DFT results

According to GGA-PBEsol, the neutral point defect V_Ni (site 2 of 2) in Ni6CuGe (space group P-6m2) (periodic cell with 24 atoms) has a mean outward NN displacement Δr around the defect of -0.025 Å and a maximum host-atom displacement of 0.056 Å. At the optB88-vdW level, a freestanding sheet of WMoSe2Te2 (space group Cm) (2-layer slab) shows an average electron effective mass of 0.52 m₀. According to GGA-PBEsol, the point defect Ti_Zr in Y3ZrO (space group R-3m) (1 in every 7 substituted) has a substitution energy E_sub of 0.28 eV. At the r²SCAN level, the point defect Pd_Si in A15 trimolybdenum silicide (1 in every 8 substituted) shows a lattice parameter a of 4.896 Å, a mean distance between the dopant and its 12 nearest neighbours of 2.768 Å and a relative change in mean atomic volume of 0.666 %. At the PET-OMat-S (machine-learned potential) level, the point defect Cl_S (next to 4 Mg) in Mg3Cd3S2Se4 (space group P3m1) (1 in every 8 substituted) shows a substitution energy E_sub of 0.18 eV. According to HSEsol, YGaN2 (11-20) (space group P3m1) (3.5 Å thin film) (remark: doubtful: it includes the strain energy of another functional's geometry) has a surface energy of 0.94 J/m2. According to TASK, CdIn2SnAs2P2 (space group Fmm2) has an average electron effective mass of 0.07 m₀. According to MACE-MPA-0 (machine-learned potential), the neutral point defect Hf_i in Hf2NbS3Te3 (space group P3m1) (relative to the pure elements, supercell of 36 atoms) (remark: doubtful: it includes the strain energy of another functional's geometry) has an E_f of -1.50 eV. According to HSE, V6Cr4MoIn (space group Immm) has an atomic volume of 13.2 Å^3/atom. At the PBEsol+DMFT level, the (001) surface of SrCoGe2O6 (space group C2/c) (10.5 Å film) shows a largest persistent d-electron local moment in the paramagnet of 2.957 μ_B and a maximum instantaneous local moment of a d shell of 2.968 μ_B. According to r²SCAN, Al substituting for Bi in Nb3Bi (space group Pm-3n) (1 in 8) has a substitution energy E_sub of -0.71 eV. At the r2SCAN+SOC level, Sb substituting for Sn in Nb5Sn (space group C2/m) (1 in 4) shows an electronic density of states near the Fermi level (within about 0.4 eV) of 0.802 states/eV per atom. According to MS-B86bl, SrGeSe3 (001) (space group C2/m) (14.1 Å thin film) (remark: doubtful: it includes the strain energy of another functional's geometry) has a surface energy of 0.07 J/m2. According to vdW-DF-cx, In2ScAg3 (space group P4/mmm) has an electronic density of states near the Fermi level (within about 0.4 eV) of 0.495 states/eV per atom. According to GGA-PBEsol, Sr substituting for Rb in RbCuC2 (space group P42/mmc) (1 in 8) has a substitution energy E_sub of -0.68 eV. According to r²SCAN, the point defect Nb_Ti in ordered Hf0.6Ti0.4C (space group C2/m) (1 in every 6 substituted) has an electronic density of states near the Fermi level (within about 0.4 eV) of 0.148 states/eV per atom.